OH-terminated α-cristobalite SiO$_2$(101) with 4.9 OH nm⁻² as single silanols, reaction Al-O-H* + TiCl4 → Al-O-TiCl3* + HCl (next cycle's ligand exchange; following O-H* + AlMe3 → O-AlMe2* + CH4 and then O-AlMe2* + H2O → O-AlMe(OH)* + CH4 and then O-AlMe(OH)* + H2O → O-Al(OH)2* + CH4; the grafted Al is bonded to one O and one OH of the surface), lateral cell size 1.63 nm² | rev-vdW-DF2//r2SCAN+rVV10 (remark: r2SCAN+rVV10 missed its lab check on barriers; the starting surface has a lower form) | transition-state energy above the adsorbed reactants: 0.63 eV | saddle-point energy relative to the reactant asymptote: -0.34 eV | reverse activation barrier E$_a$,r with respect to the adsorbed products: 0.35 eV | overall energy barrier including desorption (largest rise from any state to a subsequent one): 0.63 eV